At the r2SCAN+rVV10 level, CuInSnSe4 (I-4) shows a Vzz(Cu) of -0.114 ×10²¹ V/m², a ηQ(Cu) of 0.00, a Cu quadrupolar coupling constant CQ (absolute value) of 0.604 MHz, a highest NQR transition frequency for Cu of 0.302 MHz, a Vzz(In) of 0.057 ×10²¹ V/m² and a ηQ(In) of 0.00.
According to r2SCAN+U, Na5Mo2F13 (C2/m) has a hole mass along the b-axis of 7.5 m_e.